First-principles data

According to SevenNet-0+D3(BJ) (machine-learned potential), In2Ga2SSe3 [P3m1] has an arithmetic mean of the Voigt and Reuss shear moduli of 13.32 GPa, a Young's modulus (Voigt–Reuss–Hill average) of 35.03 GPa, a C11 of 70.25 GPa, a C12 of 30.60 GPa, a C13 of 13.19 GPa and a C33 of 44.04 GPa.